Computed values

[r2SCAN+rVV10] AcH2I3 (space group C2/m): band centre from the valence band top (filled shells, I 5p) = -1.14 eV
[r2SCAN+rVV10] BaCeBr6 (space group Cc): band centre from the valence band top (filled shells, Br 4p) = -1.20 eV
[r2SCAN+U+rVV10] RbTl2CrCl6 (space group P2_1/c): band centre from the valence band top (filled shells, Cr 3d) = -2.32 eV, electrons per atom (filled shells, Cl 3p) = 5.5, band centre from the valence band top (filled shells, Cl 3p) = -1.98 eV
[r2SCAN+rVV10] Ag2In2Se3S (space group C2): band centre from the valence band top (filled shells, Se 4p) = -2.72 eV, electrons per atom (filled shells, S 3p) = 4.8, band centre from the valence band top (filled shells, S 3p) = -3.14 eV
[r2SCAN+rVV10] Cs3TlMg2I8 (space group P-3m1): band centre from the valence band top (filled shells, I 5p) = -1.10 eV
[r2SCAN+rVV10] CsLiPu2S4 (space group Cmcm): band centre from the valence band top (filled shells, S 3p) = -3.08 eV
[r2SCAN+rVV10] cadmium indium telluride (CdIn2Te4) (space group I-42m): band centre from the valence band top (filled shells, Te 5s) = -10.78 eV, electrons per atom (filled shells, Te 5p) = 4.5, band centre from the valence band top (filled shells, Te 5p) = -2.14 eV
[r2SCAN+rVV10] YAlTe2 (space group Pm): band centre from the valence band top (filled shells, Te 5p) = -3.86 eV
[r2SCAN+rVV10] NaSbBr2Cl4 (space group P4_2/m): band centre from the valence band top (filled shells, Cl 3p) = -1.70 eV
[r2SCAN+rVV10] Bi5Al3Cl12 (space group R-3c): band centre from the valence band top (filled shells, Cl 3p) = -2.46 eV
[r2SCAN] Eu2Re6S11 (space group R-3c): band centre from the valence band top (filled shells, S 3p) = -4.41 eV
[r2SCAN+rVV10] Cs2PaI2Br4 (space group C2/m): band centre from the valence band top (filled shells, I 5p) = -2.69 eV, electrons per atom (filled shells, Br 4p) = 5.4, band centre from the valence band top (filled shells, Br 4p) = -3.38 eV
[r2SCAN+rVV10] FrLaHgS3 (space group Cmcm): band centre from the valence band top (filled shells, S 3p) = -1.28 eV
[r2SCAN+rVV10] FeIn2Te4 (space group I-4): band centre from the valence band top (filled shells, Te 5s) = -11.17 eV, electrons per atom (filled shells, Te 5p) = 4.4, band centre from the valence band top (filled shells, Te 5p) = -2.59 eV
[r2SCAN+rVV10] Ba2LaMnTe5 (space group Cmc2_1): band centre from the valence band top (filled shells, Mn 3d) = -2.92 eV, electrons per atom (filled shells, Te 5s) = 1.8, band centre from the valence band top (filled shells, Te 5s) = -10.12 eV, electrons per atom (filled shells, Te 5p) = 4.9, band centre from the valence band top (filled shells, Te 5p) = -1.69 eV
[r2SCAN+rVV10] Cs3YSb2 (space group Ibam): band centre from the valence band top (filled shells, Sb 5p) = -0.95 eV